Calculated properties

[RPBE//rev-vdW-DF2] reaction Ru(Me-amd)2(CO)2* + H* → Ru(Me-amd)(CO)2* + HMe-amd* on Ru(0001), HMe-amd: N,N'-dimethylacetamidine, Me-amd: N,N'-dimethylacetamidinate (remark: the saddle is only one stage's, and another may be higher; DFT didn't follow the whole path): activation energy Ea (reference: reactants adsorbed separately) = 0.63 eV
[r2SCAN+rVV10//rev-vdW-DF2] the reaction RhCl* + H* → Rh* + HCl* on Rh(211) (remark: the same calculation in rev-vdW-DF2 missed its lab check; freeing the products takes more than this barrier; only an estimate, as no saddle converged; the slab's lower magnetic state isn't used; a reactant or product has no intact minimum): activation energy Ea (reference: reactants adsorbed separately) = 2.09 eV
[rev-vdW-DF2] reaction Ir(EtCp)* + O* → Ir* + cyclo[C(CH2CH3)(O)CHCHCHCH]* on Ir(111) (remark: this method missed its lab check; the saddle is only one stage's, and another may be higher; the barrier may be too low, as DFT didn't follow the whole path; DFT didn't follow the whole path): activation energy Ea (reference: reactants adsorbed separately) = 2.31 eV
[rev-vdW-DF2] CH2CH(CH2)O* + O* → CH2CH(CH)O* + OH* step on the (111) surface of Mo (remark: this method missed its lab check): activation energy Ea (reference: reactants adsorbed separately) = 1.30 eV
[optB88-vdW//rev-vdW-DF2] step in which adsorbed Al(C2H5)2 and adsorbed ScCl3 react to give adsorbed Al(C2H5)2Cl and adsorbed ScCl2 on Al/Sc-terminated Al3Sc(111) (remark: the same calculation in rev-vdW-DF2 missed its lab check; a lower path, on which other bonds change too, may exist; only an estimate, as no saddle converged): activation energy Ea (reference: reactants adsorbed separately) = 1.00 eV
[rev-vdW-DF2] reaction Al(CH3CH(CH2)CH3)3Cl* + Ni(tmeda)Cl* → Ni(CH3CH(CH2)CH3)(tmeda)Cl* + Al(CH3CH(CH2)CH3)2Cl* on Al/Ni-terminated NiAl(110), tmeda: tetramethylethylenediamine (remark: this method missed its lab check; only an estimate, as no saddle converged; further bonds break past the saddle): activation energy Ea (reference: reactants adsorbed separately) = 2.17 eV
[RPBE//rev-vdW-DF2] surface reaction N2H4(ads) + F(ads) → NH2NH(ads) + HF(ads) on Mo/N-terminated β-Mo2N(001) (remark: a lower minimum lies just before the saddle): activation energy Ea (reference: reactants adsorbed separately) = 1.13 eV
[optB88-vdW//rev-vdW-DF2] the reaction TaF5* + AlCl3* → AlCl3F* + TaF4* on Al-terminated Al3Ta(110) (remark: the same calculation in rev-vdW-DF2 missed its lab check): activation energy Ea (reference: reactants adsorbed separately) = 0.29 eV